{"formula": "Ir(111), with a quarter layer of O in fcc hollows (2×2)", "case": "surface Ir atom (bonded to O and 9 Ir, and to In of the adsorbate; 1.2 Å below the adsorbate-free surface's top heavy atom; one of 3 alike) beside intact adsorbed InMe3, coverage 0.98 per nm²", "xc": "r2SCAN+rVV10", "remark": "at best metastable, as a reacted form is lower", "bond length d(Ir-O) [angstrom]": 2.04, "smallest bond length d(Ir–Ir) [angstrom]": 2.59, "Ir-Ir bond length (max) [angstrom]": 2.84, "d(Ir–In_ads) [angstrom]": 3.17}